First-principles data

With r²SCAN, we obtain for Cd3SeTe2 (P-3m1) a D_calc of 7.039 g cm⁻³, an average nearest-neighbor distance ⟨d_NN⟩ of 2.960 Å, a lattice parameter a of 4.198 Å, a unit cell dimension c of 20.75 Å and a Cd-site bond length averaged over the 6 nearest neighbours of 2.979 Å. With r²SCAN, we obtain for RhCuAl6 (P-6m2) a DOS within ~0.2 eV of E_F of 0.319 states/eV per atom. With OFR2, we obtain for GaAl3N2P2 (P3m1) (+0.75% biaxial strain in the (11-20) plane) a mean atomic volume of 15.4 Å³ per atom. Calculations on TbOF (Cmme) with PBEsol+U yield a highest spin moment of any atom of 5.885 μB.